Simulation summary

V_N defect in the interface region of Si3N4 on Si(001), 2.1 Å into the amorphous Si3N4 from interface 1
functional: HISS
remark: one site in one model; shallow levels aren't counted; a lower state of another sort isn't counted
equilibrium trap charge state with E_F at E_v of Si: 1 e
most stable charge state for a Fermi level at the Si conduction-band edge: 0.00 e

Si(110):H (1 H on each outermost Si), recoil ejection of H from the surface, kick 50° from the outward normal at a random open azimuth to the H atom, which has 1 H-Si bond to the surface and is outermost, 1.25 nm² cell at 0 K
functional: r2SCAN+rVV10 on r2SCAN geometries
remark: the same calculation in r2SCAN missed its lab check on differences between elements' cohesive energies
ΔE for removal of neutral H to infinity (all atoms frozen): 3.50 eV

CdTe (space group F-43m), Na on Cd's site at the perfect screw dislocation, Burgers vector 1/2⟨110⟩, line along ⟨110⟩, core structure: shuffle set, in the middle of a six-membered ring, one defect per 18.5 Å of line
functional: r2SCAN meta-GGA
remark: this method missed its lab check in Si
dislocation binding energy for a Fermi level 0.12 eV above the valence band maximum, positive if attractive: 0.88 eV
dislocation binding energy for a Fermi level 1.07 eV above the valence band maximum, positive if attractive: 0.58 eV

monoclinic HfO2 (-111) slab, initially bare and then modified by exchanging O for 2 Br (3.1 per nm²), recoil ejection of HfBr from the surface, kick along the outward normal to the group HfBr as a whole with ligands that it shared with its neighbours, which has 4 Hf-O, 1 Hf-Br and 1 Br-Hf bonds to the surface and whose Hf lies 2.50 Å below the highest atom, 1.31 nm² cell at 0 K
functional: HSE06 on r2SCAN geometries
remark: not checked against measurements
frozen-fragment dissociation energy for loss of neutral HfBr: 19.34 eV

substitutional nitrogen (N_O) with additional hydrogen near the a-SiO2/a-InGaZnO4 heterointerface, 3.0 Å into the amorphous InGaZnO4 from interface 1
functional: r2SCAN meta-GGA
remark: one site in one model; the passivant doesn't stay bonded at the defect; not checked against measurements
binding energy of H relative to a free H atom (positive if bound), charge state 0 before and after binding: 4.20 eV
E_bind of H (isolated-atom reference, positive = stable against loss of the atom), E_F at the amorphous InGaZnO4 CBM: 3.72 eV

beta-trisilicon tetranitride (space group P6_3/m), As-on-N substitution (As_N), 6h N site, charge -2, As relaxed off the site, no free-carrier scattering, 1e20 defects/cm³, 300 K, relaxation-time approximation
functional: HSE06 (partly with r2SCAN force constants) + T-matrix and Boltzmann transport
remark: the same calculation in r2SCAN missed its lab check on dopants that give free carriers; the defect's scattering is probably a little low; may not be converged in the phonon mesh; this method makes the pure crystal's conductivity far too high
phonon frequency at 50% cumulative lattice thermal conductivity: 2.5 THz
phonon mean free path Λ corresponding to a normalized cumulative thermal conductivity of 50%: 400 nm

hafnon (hafnium(IV) silicate), Ti–vacancy defect pair (Ti_Hf–V_Si), charge -1, spin 1/2, about C2v symmetry, nucleus: Hf with 8 O at 2.12 to 2.18 Å, 2.14 Å from the atom with the most spin
functional: HSE06 hybrid DFT
remark: the isotropic part lacks core polarization
isotropic component of the ¹⁷⁷Hf hyperfine tensor: -9.13 MHz
¹⁷⁷Hf dipolar HFC A_dip (A∥ = A_iso + 2A_dip): 0.41 MHz

clean Cu(111), surface Cu atom (bonded to 9 Cu, and to C of the adsorbate; 0.1 Å above the adsorbate-free surface's top heavy atom; one of 3 alike) beside the adsorbed product of the step InMe3 → InMe2* + Me*, coverage 1.14 per nm²
functional: r2SCAN on r2SCAN+rVV10 geometries
remark: the product may have lower forms
ground-state QTAIM charge of Cu: 0.12 e
Cu Bader charge (core-hole state, incl. hole charge): 0.62 e
peak-to-peak variation of the initial-state copper 2p3/2 shift among like atoms: 0.07 eV

the reaction Rh(CH2CHCHCH2)* → Rh* + CH2CHCHCH2* on Rh(100)
functional: harmonic transition-state theory on optB88-vdW//rev-vdW-DF2
remark: the same calculation in rev-vdW-DF2 missed its lab check on barriers
log10 k_fwd (s⁻¹) at 200 °C: 9.6
log10 k_fwd (s⁻¹) at 300 °C: 10.1
log10 k_fwd (s⁻¹) at 400 °C: 10.5
lg(k_rev/s⁻¹) at 300 °C, site-normalised, unit coverages: 8.7

dissociation of adsorbed HCHO into adsorbed CH2 and O on the Ir(111) surface precovered with 1.9 MeCp ligands per nm², 1.61 nm² cell
functional: RPBE//rev-vdW-DF2
intrinsic activation energy of the surface step, from the adsorbed reactant: 1.09 eV

Ta2AlC (space group P6_3/mmc), Os_i diffusion
functional: RPBE on r2SCAN geometries
remark: not checked against measurements
E_m in the (001) plane: 0.56 eV
upper bound on the migration barrier for three-dimensional diffusion: 6.69 eV
solution energy at the highest saddle point, relative to bulk Os: 2.25 eV

wurtzite GaN (space group P63mc), Al on Ga's site next to Cd on Ga's site, charge 0, spin 1/2, about Cs symmetry, nucleus: Al with 4 N at 1.85 to 1.91 Å, part of the defect, 3.38 Å from the atom with the most spin
functional: r2SCAN on HSE06 geometries
²⁷Al quadrupolar coupling constant: -2.92 MHz
spin-up minus spin-down electron count in the atom's Voronoi cell: 0.000 electrons

amorphous SiO2 with 4.1 OH per nm², band of the Si-O stretch of OH bonded to Ru and Si (one mode per cell) at the reacting site before the step O-H* + O-Ru(EtCp)* → (O)2Ru* + EtCpH (earlier: Ru(EtCp)(dmpd) binds at O-H and loses dmpd as Hdmpd; dmpd = 2,4-dimethylpentadienyl), 1.5 nm² cell
functional: r2SCAN+rVV10
remark: one small patch, and a learned potential made the glass
average bond length for the stretching mode: 1.656 angstrom
interatomic force constant along the bond axis, from the Cartesian Hessian: 21.2 eV/Å²
weight of the assigned motion in the band: 72 %

hydroxylated β-Ga2O3(010), with 5.8 terminal OH and 5.8 bridging OH per nm², band of the antisymmetric Ga-O stretch of OH bonded to two Ga (mixed with the Ga-O stretch of OH bonded to Ga; 8 modes per cell), 1.4 nm² cell
functional: DFT (PBEsol)
remark: not checked against measurements; less sure, as it couples to atoms that were held
IR band intensity per simulation cell (electric field along the surface normal): 14 km/mol

otherwise H-covered 3C-SiC(001)-2×1, reaction SiHCl(g) → SiHCl* (addition to dangling bonds; the Si atom bridges the two sites) at the two atoms of one dimer (bare Si and bare Si), 1.52 nm² cell
functional: rev-vdW-DF2//r2SCAN+rVV10
remark: not checked against measurements; other bonds change too; the product isn't quite the equation's
reaction energy relative to the separated reactants: -3.25 eV

Mg-doped GaP (F-43m, 7.7×10²⁰ cm⁻³, 3.12% of Ga sites substituted), periodic array of neutral dopants, at the undoped r2SCAN lattice, no spin-orbit coupling
functional: HSE06 on r2SCAN geometries
remark: this method missed its lab check
Drude effective mass for an equal density of holes in the rigid bands of the undoped host: 0.451 m_e
unscreened free-carrier plasma energy from rigid emptying of the undoped host's valence bands to the same hole concentration: 1.54 eV